{"compound": "thermal ALD of Mo on Mo(110) from MoCp2Cl2, then O3, then H2", "system": "doses: 10 Pa for 2 s then 100 Pa for 10 s then 100 Pa for 10 s, with 5 s purges", "method": "a mean-field microkinetic model on RPBE//rev-vdW-DF2 (worse than guessing on published processes)", "remark": "this model missed its lab check; the precursor already loosens a ligand as it lands; the model has no sink for the precursor's carbon, so any that stays limits growth; saturation is unsure, as dense layers rebuild the surface; no growth of Mo, with solid C favoured; that may be false, as this functional puts deposition too far uphill", "net Mo GPC at 100 °C [atoms/nm²]": 0.00}
{"compound": "thermal ALD of MoSi2 on Si-terminated hexagonal MoSi2(10-11) from MoBr4, then SiH3N(CH3)2", "system": "doses: 10 Pa for 2 s then 100 Pa for 10 s, with 5 s purges", "method": "a mean-field microkinetic model on r²SCAN+rVV10//rev-vdW-DF2 (worse than guessing on published processes)", "remark": "this model missed its lab check; growth from the precursor alone may be false; some by-products' volatility is assumed; saturation is unsure, as dense layers rebuild the surface; self-limited growth, off the film's composition, with solid C favoured; not yet steady", "net Mo GPC at 300 °C [atoms/nm²]": 1.3, "net Si GPC at 300 °C [atoms/nm²]": 0.93}
{"compound": "thermal ALD of Mo2N on Mo/N-terminated β-Mo2N(001) from Mo(N(CH3)2)4, then NH3", "system": "doses: 10 Pa for 2 s then 100 Pa for 10 s, with 5 s purges", "method": "a mean-field microkinetic model on optB88-vdW//rev-vdW-DF2 (worse than guessing on published processes)", "remark": "this model missed its lab check; the model lacks some of a nitride's states, so a lack of growth may be false; the model has no sink for the precursor's carbon, so any that stays limits growth; saturation is unsure, as dense layers rebuild the surface; no growth of Mo2N, with solid C favoured; that may be false, as this functional puts deposition too far uphill", "net Mo GPC at 100 °C [atoms/nm²]": 0.00, "net N GPC at 100 °C [atoms/nm²]": 0.00, "net Mo GPC at 200 °C [atoms/nm²]": 0.00, "net N GPC at 200 °C [atoms/nm²]": 0.00, "net Mo GPC at 300 °C [atoms/nm²]": 0.010, "net N GPC at 300 °C [atoms/nm²]": 0.010}
{"compound": "thermal ALD of Mo5Si3 on Si-terminated Mo5Si3(110) from Mo((CH3)3CN)2(N(CH3)2)2, then Si3H8", "system": "doses: 10 Pa for 2 s then 100 Pa for 10 s, with 5 s purges", "method": "a mean-field microkinetic model on rev-vdW-DF2 (worse than guessing on published processes)", "remark": "this model missed its lab check; growth from the precursor alone may be false; the model has no sink for the precursor's carbon, so any that stays limits growth; saturation is unsure, as dense layers rebuild the surface; no growth of Mo5Si3, with solid Si3N4 favoured; that may be false, as this functional puts deposition too far uphill", "net Mo GPC at 400 °C [atoms/nm²]": 0.00, "net Si GPC at 400 °C [atoms/nm²]": 0.0083}